Simulation summary

Task: estimate the HSE06 ΔSCF on r²SCAN+rVV10 geometries result for a C atom (in C4H8O; bonded to 2 H and 2 C; one of 2 alike) of reacted butanal (turned into C5H11O (with CH3 from the slab, on Si)) on SiO₂ (amorphous, Si-CH₃ coverage 4.1 nm⁻²) (coverage 0.69 per nm²) (remark: not checked against measurements; one small patch, and a learned potential made the glass; other products may be lower).
Answer: core-level C 1s binding-energy shift (relative to C bonded to 2 H and 2 C in gaseous butanal, 1.50 and 1.52 Å from its heavy neighbours) -1.76 eV